{"formula": "4H-silicon carbide", "case": "vacant silicon site, energetically preferred configuration in each charge state", "xc": "DD-r2SCAN", "remark": "the spin is unsure; not checked against measurements", "(−/0) level relative to the valence band maximum [eV]": 1.48, "rate of change with pressure of E_T − E_V for the (0/-1) level [meV/GPa]": -7, "d[E_C − ε(0/-1)]/dP [meV/GPa]": 10}
{"formula": "an adatom of Na on free-standing monolayer 2H-WSe2", "xc": "r2SCAN+rVV10 + SOC", "remark": "depends on the cell's size; a carrier spreads over the cell; such values missed their lab check", "(0/+) level relative to the valence band maximum [eV]": 1.04, "(0/+) level's depth below the conduction band minimum [eV]": 0.37, "defect level ε(+1/0) with respect to the vacuum level [eV]": -4.04, "(−/0) level relative to the valence band maximum [eV]": 1.84, "(−/0) level's depth below the conduction band minimum [eV]": -0.42, "defect level ε(0/-1) with respect to the vacuum level [eV]": -3.25}
{"formula": "2H-WS2", "sg": "P63/mmc", "case": "interstitial Ni", "xc": "HSE06 hybrid DFT", "remark": "a lower state may be missing; less sure for a partly filled d or f shell; this method missed its lab check", "(0/+) level relative to the valence band maximum [eV]": 0.41, "(0/+) level's depth below the conduction band minimum [eV]": 1.18}
{"formula": "carbon (C)", "sg": "Fd-3m, cubic", "case": "tungsten on a lattice site, energetically preferred configuration in each charge state", "xc": "DD-r2SCAN", "(−/0) level relative to the valence band maximum [eV]": 4.48, "rate of change with pressure of E_T − E_V for the (0/-1) level [meV/GPa]": 2, "d[E_C − ε(0/-1)]/dP [meV/GPa]": 4}
{"formula": "B-tantalum(V) oxide", "case": "silver interstitial defect", "xc": "G₀W₀@r2SCAN + r2SCAN relaxation energies", "remark": "a lower state may be missing; less sure for a partly filled d or f shell; the host's gap is unsure; not converged with the cell's size; not checked against measurements", "(+/2+) level relative to the valence band maximum [eV]": 1.10}
{"formula": "rutile titania", "sg": "P4_2/mnm, tetragonal", "case": "substitutional germanium impurity at the titanium site", "xc": "HSE06 hybrid DFT", "remark": "the host's gap is unsure", "(0/2+) level relative to the valence band maximum [eV]": 0.37, "(0/2+) level's depth below the conduction band minimum [eV]": 3.04}
{"formula": "Co-for-Pd substitution in suspended single-layer penta-PdSe2", "xc": "rev-vdW-DF2", "remark": "its spin or shape changed in this method; such values missed their lab check", "(0/+) level relative to the valence band maximum [eV]": -0.34, "(0/+) level's depth below the conduction band minimum [eV]": 1.73, "defect level ε(+1/0) with respect to the vacuum level [eV]": -5.94}
{"formula": "zinc-blende gallium(III) arsenide", "case": "substitutional phosphorus impurity at the gallium site, spin state with total moment 1 μB for defect charge +1 and 0 μB for defect charge 0, metastable form of the defect at charge 0", "xc": "DD-r2SCAN", "remark": "the same atoms are lower as another defect", "(0/+) level relative to the valence band maximum [eV]": 0.97, "(0/+) level's depth below the conduction band minimum [eV]": 0.38}
{"formula": "α-silicon nitride", "sg": "P31c, trigonal", "case": "gold interstitial defect", "xc": "G₀W₀@r2SCAN + r2SCAN relaxation energies", "remark": "a lower state may be missing; spin-orbit coupling matters here, and is left out; less sure for a partly filled d or f shell; a charge may not be stable; the carriers may be the host's own; the host's gap may be too narrow; not converged with the cell's size; not checked against measurements", "(3−/−) level relative to the valence band maximum [eV]": 6.38}
{"formula": "CuAu-ordered AlAs2Ga", "case": "ruthenium interstitial defect, alloy with ordered site occupancies", "xc": "DD-RSH-CAM", "remark": "a lower state may be missing; less sure for a partly filled d or f shell; this method missed its lab check", "(+/2+) level relative to the valence band maximum [eV]": 0.33, "(+/2+) level's depth below the conduction band minimum [eV]": 1.70, "(0/+) level relative to the valence band maximum [eV]": 0.71, "(0/+) level's depth below the conduction band minimum [eV]": 1.33}
{"formula": "GeSi3", "sg": "P-4m2, tetragonal", "case": "zinc interstitial defect, alloy with ordered site occupancies", "xc": "G₀W₀@r2SCAN + r2SCAN relaxation energies", "remark": "a lower state may be missing; not converged with the cell's size; not checked against measurements", "(0/+) level relative to the valence band maximum [eV]": 0.59}
{"formula": "h-boron nitride", "sg": "P6_3/mmc, hexagonal", "case": "substitutional calcium impurity at the boron site", "xc": "HSE06 hybrid DFT", "remark": "the host's gap may be too narrow; not checked against measurements", "(0/+) level relative to the valence band maximum [eV]": 1.30, "(0/+) level's depth below the conduction band minimum [eV]": 4.22, "(−/0) level relative to the valence band maximum [eV]": 2.30, "(−/0) level's depth below the conduction band minimum [eV]": 3.22}